r2SCAN gives a Ga atom (bonded to 4 O; 2.48 Å from the defect) at interstitial H (charge -1; as a hydroxyl; nearest metals Zn at 2.3 Å, Ga at 2.4 Å, Ga at 2.5 Å, Ga at 2.7 Å and Ga at 2.8 Å) in amorphous Ga-Zn oxide (Ga:Zn = 2:1) (remark: such values missed their lab check; a learned potential made the glass; metals trap two of the electrons; includes a lasting rearrangement of the glass) a ⁷¹Ga quadrupole coupling C_Q (eQV_zz/h) of -28.5 MHz and an asymmetry parameter η of the electric field gradient tensor of 0.10. HSE06 on r2SCAN geometries predicts that a Ga atom (bonded to 5 O at 1.89 to 2.09 Å) in gallium zinc oxide (amorphous, 5 Ga per 1 Zn) (quenched structure 8, no defects) (remark: such values missed their lab check; a learned potential made the glass) has a ⁷¹Ga quadrupole coupling C_Q (eQV_zz/h) of -7.5 MHz. r2SCAN gives a Ga atom (neighbours O at 1.83, 1.90, 2.12 and 2.23 Å; H at 1.58 Å; nearest metal Ga at 2.86 Å; 1.58 Å from the defect) at an O vacancy holding one H (charge +1; as H on metal; the missing O was bonded to 3 Ga; nearest metals Ga at 2.0 Å, Ga at 2.1 Å, Ga at 2.2 Å, In at 3.5 Å and In at 3.7 Å) in indium gallium oxide (amorphous, 1 In per 5 Ga) (remark: such values missed their lab check; a learned potential made the glass) a ⁷¹Ga quadrupole coupling C_Q (eQV_zz/h) of 31.1 MHz and an asymmetry parameter η of the electric field gradient tensor of 0.23. r2SCAN gives a Ga atom (bonded to 4 O; 3.06 Å from the defect) at an O vacancy holding two H (charge +2; as one H on metal and a hydroxyl; the missing O was bonded to 3 Ga; nearest metals Ga at 1.8 Å, Ga at 1.9 Å, Ga at 2.3 Å, Ga at 3.0 Å and Ga at 3.7 Å) in amorphous-phase Ga2O3 (remark: such values missed their lab check; a learned potential made the glass) a ⁷¹Ga quadrupole coupling C_Q (eQV_zz/h) of -16.2 MHz and an asymmetry parameter η of the electric field gradient tensor of 0.55.